Simulation summary

La2H5 (I41/amd) | DFT (PBEsol) | mean density of states in a window of roughly ±0.4 eV centred on E_F: 0.185 states/eV per atom
HfNbC2 (P4/mmm) | DFT (PBE) | mean density of states in a window of roughly ±0.4 eV centred on E_F: 0.276 states/eV per atom
TaNb2C3 (P-3m1), neutral Nb-on-Ta antisite, periodic cell with 24 atoms | PW91 | mean density of states in a window of roughly ±0.4 eV centred on E_F: 0.354 states/eV per atom
AuCu3-type LaSn3 | DFT (PBE) | mean density of states in a window of roughly ±0.4 eV centred on E_F: 0.559 states/eV per atom
TaMoS4, neutral Ta-on-Mo antisite in a sheet, periodic cell with 36 atoms | DFT (PBEsol) | mean density of states in a window of roughly ±0.4 eV centred on E_F: 0.475 states/eV per atom
TiZr3SSe7 (P3m1), neutral Se vacancy (site 1 of 7), 36-atom cell | PBE+D3(BJ) | mean density of states in a window of roughly ±0.4 eV centred on E_F: 0.316 states/eV per atom
B2NAs (P1) | GFN1-xTB (tight binding) | mean density of states in a window of roughly ±0.4 eV centred on E_F: 0.189 states/eV per atom
Nb2CSn MAX phase | DFT (PBEsol) | mean density of states in a window of roughly ±0.4 eV centred on E_F: 0.475 states/eV per atom
In2Al2N3P (Pmm2), Mg on the Al site (next to 2 N), 1-in-8 replacement | optB88-vdW | mean density of states in a window of roughly ±0.4 eV centred on E_F: 0.095 states/eV per atom
TaWN2 (P3m1), neutral W-site vacancy, -1.2% biaxial strain in the (0001) plane, 36-atom supercell | DFT (PBEsol) | mean density of states in a window of roughly ±0.4 eV centred on E_F: 0.224 states/eV per atom
ordered Ta0.6Nb0.4C (C2/m), neutral Ta-site vacancy (site 2 of 2), periodic cell with 30 atoms | r2SCAN meta-GGA | mean density of states in a window of roughly ±0.4 eV centred on E_F: 0.256 states/eV per atom
BaIn2SiGe (I4mm) | PW91 | mean density of states in a window of roughly ±0.4 eV centred on E_F: 0.379 states/eV per atom